DFT results

With r²SCAN, we obtain for triclinic Gd4Zr3O12 (P1) a G-modulus of 75.1 GPa, a Young's modulus of 196 GPa, a lateral contraction ratio ν of 0.31, a ρ of 7.10 g/cm^3, a bulk modulus of elasticity of 168 GPa and an A^U of 0.27.

With r²SCAN+rVV10, we obtain for orthorhombic ZrSe5 (Cmcm) a G-modulus of 14.0 GPa, a Young's modulus of 36.3 GPa, a lateral contraction ratio ν of 0.30, a ρ of 5.11 g/cm^3, a bulk modulus of elasticity of 25.0 GPa and an A^U of 13.

With r²SCAN, we obtain for orthorhombic MnCo5Al6 (Cmmm) a G-modulus of 99.7 GPa, a Young's modulus of 248 GPa, a lateral contraction ratio ν of 0.25, a ρ of 6.01 g/cm^3, a bulk modulus of elasticity of 162 GPa and an A^U of 1.4.

With r²SCAN+rVV10, we obtain for hexagonal Y6NiSb2 (P-62m) a G-modulus of 39.8 GPa, a Young's modulus of 99.5 GPa, a lateral contraction ratio ν of 0.25, a ρ of 5.76 g/cm^3, a bulk modulus of elasticity of 65.9 GPa and an A^U of 0.15.

Calculations on Ca3MgGa3 (Cmcm) with r²SCAN yield a G-modulus of 24.4 GPa, a Young's modulus of 61.2 GPa, a lateral contraction ratio ν of 0.25, a ρ of 3.28 g/cm^3, a bulk modulus of elasticity of 41.1 GPa and an A^U of 0.35.

With r²SCAN, we obtain for rhombohedral BaPdPtAl (R3m) a G-modulus of 25.8 GPa, a Young's modulus of 68.4 GPa, a lateral contraction ratio ν of 0.32, a ρ of 8.20 g/cm^3, a bulk modulus of elasticity of 64.3 GPa and an A^U of 0.24.

Calculations on orthorhombic HgBeTe2 (Pna21) with r²SCAN+rVV10 yield a G-modulus of 24.5 GPa, a Young's modulus of 63.3 GPa, a lateral contraction ratio ν of 0.29, a ρ of 6.97 g/cm^3, a bulk modulus of elasticity of 51.3 GPa and an A^U of 0.26.

With r²SCAN+rVV10, we obtain for tetragonal Cs2CuAuI6 (I4/mmm) a G-modulus of 7.9 GPa, a Young's modulus of 20.3 GPa, a lateral contraction ratio ν of 0.28, a ρ of 5.48 g/cm^3, a bulk modulus of elasticity of 15.5 GPa and an A^U of 0.81.